GeSi6 (Cm), neutral missing Ge atom (v_{Ge}) (site 1 of 2), supercell size: 42 atoms
functional: r²SCAN
mean outward shift of the defect site's first shell of neighbours: -0.328 Å
largest shift of a host atom: 0.650 Å

Ga2SeS (R3m), two-dimensional crystal, number of layers: 2
functional: HSE06@PBE
remark: doubtful
ionization energy: 6.4 eV

PbSiGe2(11-20) surface (R3m), d_slab = 12.7 Å
functional: r2SCAN+SOC
calculated band gap: 0.0 eV

TaMo3S8 (Pmm2), neutral S vacancy (site 1 of 4), 24-atom cell
functional: r2SCAN+D3(BJ)
mean outward shift of the defect site's first shell of neighbours: -0.017 Å
largest shift of a host atom: 0.053 Å

ZrTa2Ga9 (C2/m)
functional: SCAN
density of states within about 0.4 eV of the Fermi level: 0.195 states/eV per atom

TaAlN2O (Cc), W on the Ta site (W_{Ta}), on 1 of 6 sublattice sites
functional: PBE0
remark: doubtful
calculated widest gap near the Fermi level: 2.396 eV

NiPtCo, (001)-oriented film, film thickness ca. 13 Å, {0001} surface in the underlying hexagonal setting, Pd substitution at the outermost Pt positions
functional: GGA-PBE
net moment: 1.0 μB/atom

Mg2BaSb2 (P4/nmm)
functional: vdW-DF-C09
remark: doubtful: it includes the strain energy of another functional's geometry
energy of formation: -0.7 eV/atom